DFT results

* interfacial Mo in the Cu(111)/Ti-TiN(111) coincidence interface (Ti-terminated TiN), one solute atom per 0.66 nm², with TiN strained -2.4% and -2.4% to fit a 4:3 surface-cell match at 30° rotation: RPBE (remark: the same calculation in r2SCAN missed its lab check; an idealized interface, with no sites tried inside the TiN; the conductor would break within itself first) Rice-Wang change in the work of separation per solute atom (negative if embrittling) (solute on the Cu fracture surface) 0.94 eV
* copper segregated at the Ir(111)∥TiN(001) coincidence interface, one solute atom per 1.02 nm², with TiN strained 3.6% and 0.3% to fit a 16:11 surface-cell match at 4.3° rotation: r²SCAN (remark: this method missed its lab check; an idealized interface, with no sites tried inside the TiN; may not be fully relaxed) Rice-Wang change in the work of separation per solute atom (negative if embrittling) (solute on the Ir fracture surface) -0.04 eV, change in the work of separation per area (solute on the Ir fracture surface) -0.01 J/m²
* Si at the Ir(111)/Ti(0001) coincidence interface, interfacial solute density of one atom per 1.02 nm², 16:13 surface cells in coincidence at 13.9°, titanium layer strained by 2.7% and 2.7%: r²SCAN (remark: this method missed its lab check; an idealized interface, with no sites tried inside the Ti; the interface's composition is only metastable; a lower structure may exist; the conductor would break within itself first) Rice-Wang change in the work of separation per solute atom (negative if embrittling) (solute on the Ti fracture surface) 0.27 eV, change in the work of separation per area (solute on the Ti fracture surface) 0.04 J/m²
* Hf at the coincidence interface of Ru(0001) with Ti-terminated TiN(111), one solute atom per 1.01 nm², matched at 16:13 surface cells, rotated by 13.9°, TiN strained by 0.3% and 0.3%: r²SCAN (remark: this method missed its lab check; an idealized interface, with no sites tried inside the TiN; the conductor would break within itself first) Rice-Wang change in the work of separation per solute atom (negative if embrittling) (solute on the TiN fracture surface) 2.09 eV, change in the work of separation per area (solute on the TiN fracture surface) 0.33 J/m²
* Mn substituting for Si at the (113) twin boundary in C54 TiSi2, one solute atom per 0.72 nm², with a the shortest axis and c the longest: r²SCAN (remark: not checked against measurements; the fracture surfaces are metastable; may depend strongly on the coverage) Rice-Wang change in the work of separation per solute atom (negative if embrittling) (solute left where the cleavage finds it) 0.27 eV, change in the work of separation per area (solute left where the cleavage finds it) 0.06 J/m², free-surface segregation energy from a substitutional site in bulk TiSi2 (negative if bound) (solute left where the cleavage finds it) -1.43 eV
* W segregant at the N-terminated Ir(111)/WC-type TaN(0001) coincidence interface, one solute atom per 1.02 nm², with TaN strained 2.7% and 2.7% to fit a 16:13 surface-cell match at 13.9° rotation: GGA-PBEsol (remark: the same calculation in r2SCAN missed its lab check; an idealized interface, with no sites tried inside the TaN; the fracture surfaces are metastable) Rice-Wang change in the work of separation per solute atom (negative if embrittling) (solute on the Ir fracture surface) 0.00 eV
* interstitial B at the coincidence interface of tetragonal MoSi2(110) with TiN(001), one solute atom per 1.06 nm², with TiN strained 2.7% and -3.8% to fit a 6:12 surface-cell match at 1.7° rotation: GGA-PBEsol (remark: the same calculation in r2SCAN missed its lab check; an idealized interface, with no sites tried inside the TiN) Rice-Wang change in the work of separation per solute atom (negative if embrittling) (solute on the TiN fracture surface) 2.49 eV
* Si-substituted Ni site at the metastable NiAl(110)–N-terminal wurtzite AlN(000-1) coincidence-lattice interface, one solute atom per 0.93 nm², with AlN strained 3.7% and -2.7% to fit a 8:11 surface-cell match at 12.4° rotation: r²SCAN (remark: this method missed its lab check; an idealized interface, with no sites tried inside the AlN; the clean interface may be only metastable; the conductor would break within itself first; the fracture surfaces are metastable) Rice-Wang change in the work of separation per solute atom (negative if embrittling) (solute on the NiAl fracture surface) -0.70 eV, change in the work of separation per area (solute on the NiAl fracture surface) -0.12 J/m²